The reaction Ru(tmm)(CO)3 → Ru(tmm)(CO)2* + CO* (Ru(tmm)(CO)3 = tricarbonyl(trimethylenemethane)ruthenium) at a full inhibitor layer of aniline (bound by aniline → C6H6N* + ½ H2; 2.7 per nm²) on bare W(110) (1.48 nm² cell, gas at 10 Pa) was studied in transition-state theory on optB88-vdW//r2SCAN+rVV10 (remark: not checked against measurements; the product can fall back, so it assumes a further step that takes 1 s; with estimated vibrations), where its log10 of the net turnover frequency in s⁻¹ at 150 °C, neglecting competing reactions equals -1.1, its log10 of the net turnover frequency in s⁻¹ at 250 °C, neglecting competing reactions equals -4.1 and its log10 of the net turnover frequency in s⁻¹ at 350 °C, neglecting competing reactions equals -6.1.

The reaction [C6H6N]* + HfCl4 → Cl* + [C6H6N]HfCl3 at a full inhibitor layer of aniline (bound by aniline → C6H6N* + ½ H2; 4.3 per nm²), less one molecule per cell, on clean (110)-oriented NiAl surface (cell footprint 0.92 nm², gas pressure set to 10 Pa) was studied in transition-state theory on r2SCAN+rVV10 (remark: not checked against measurements; from a constrained structure, not a true saddle; with estimated vibrations), where its log10 of the net turnover frequency in s⁻¹ at 150 °C, neglecting competing reactions equals 0.7, its log10 of the net turnover frequency in s⁻¹ at 250 °C, neglecting competing reactions equals 0.5 and its log10 of the net turnover frequency in s⁻¹ at 350 °C, neglecting competing reactions equals 0.4.

Within transition-state theory on r2SCAN+rVV10, the reaction Ru(tmm)(CO)3 → Ru(tmm)(CO)2* + CO* (Ru(tmm)(CO)3 = tricarbonyl(trimethylenemethane)ruthenium) at a full inhibitor layer of 1-hexene (bound by BuCHCH2 → C6H11* + ½ H2; 2.7 per nm²), less one molecule per cell, on bare Cu(111) slab (cell footprint 1.48 nm², gas pressure set to 10 Pa) (remark: not checked against measurements; an unconfirmed saddle; the inhibitors move aside, over an unknown barrier; with estimated vibrations) is found to have an activation energy of the reaction from the adsorbed state, from the local Arrhenius slope at 250 °C of 0.57 eV, a base-10 logarithm of the Arrhenius A factor for reaction from the adsorbed precursor state in s⁻¹ at 250 °C of 13.1, a log10 k_fwd (k_fwd in s⁻¹, adsorbed reactant) at 250 °C of 7.6, a log10 k_r (reverse reaction, k_r in s⁻¹) at 250 °C of 1.8 and a log10 of the forward rate per site in s⁻¹ at 250 °C, ignoring the reverse reaction of 3.8.

Mo(CO)6 adsorbed on a full inhibitor layer of benzaldehyde (bound by benzaldehyde → benzaldehyde*; 2.2 per nm²) on clean (100)-oriented TiN surface (cell footprint 1.78 nm², gas pressure set to 10 Pa) was studied in transition-state theory on optB88-vdW//r2SCAN+rVV10 (remark: not checked against measurements; its electronic state is in doubt; with estimated vibrations), where its lg θ_eq for molecular adsorption at 250 °C, with no reactions considered equals -6.4.